Computed values

crystal; space group; case; method; remark; result
C14N2H6SeS; #1; at 1.5 GPa; HSE06+D3(BJ); -; calculated lowest direct band-gap energy E_dir 2.237 eV
Cs1 H2 Rb1; #123; (110)-plane biaxial strain: -1.2%; DFT (PBEsol); -; static dielectric constant 12.6
Co1 Cu2 Ti2; #164; -; MACE-MPA-0 (machine-learned potential); -; "c11 144.3 GPa; c12 108.0 GPa; c13 99.97 GPa; c33 193.6 GPa; c44 18.51 GPa"
Al2 P1 Sb1; #122; at 1 GPa; DFT (r2SCAN); -; 50th-percentile optical transition energy 4.527 eV
Ag1 Al2 Cu2 Rh3; #47; -0.8% [010] uniaxial strain; DFT (r2SCAN); -; "longest Rh bond length in the first coordination shell 2.626 Å; mean transverse strain ε_trans 0.237 %"
stibivanite-2M (Sb2VO5); -; ↑↓↑↓ spin stacking of (001) planes; DFT (r2SCAN); -; "maximum local spin moment 0.997 μB; ΔE with respect to the FM-initialized state -6.98 meV per V atom"
Ca6 O2 Si1 Sn1; #123; (110) in-plane biaxial strain of +2.4%, no out-of-plane cell relaxation; r²SCANh; -; calculated lowest direct band-gap energy E_dir 0.480 eV
Ge1 Ni6 Ti1; #123; -; DFT (PBEsol); -; incompressibility 217 GPa
C2 La1 Zr1; #166; in the LaZrN2 lattice; DFT (r2SCAN); -; calculated energy band gap 0.00 eV
Ba1 Ca1 Pb1; #62; at 1 GPa; DFT (r2SCAN); -; average volume per atom 37.6 Å³/atom
C8H6F4; P-1; -; DFT (LDA); doubtful; hole effective mass (harmonic mean over directions) 5.316 m_0
Ba2 Bi1 H1; #129; -; r²SCANh; -; calculated lowest direct band-gap energy E_dir 1.369 eV
La3RhS2; I4/mmm; -; hybrid DFT (HSE06); -; average volume per atom 25.8 Å³/atom
V1 W8; #139; [100]–[001] shear strain: +5.4%; PBEsol+DMFT; -; "max. long-lived d moment (PM state) 0.067 μB; max. instantaneous d moment 1.777 μB; quasiparticle mass renormalisation 1.036"
Mg2 S1 Te1; #26; -; DFT (PBEsol); -; incompressibility 45 GPa
Be1 Cd3 S10 Zn6; #6; -; PET-MAD-S 1.6+D3(BJ) (machine-learned potential); -; E_form -0.99 eV atom⁻¹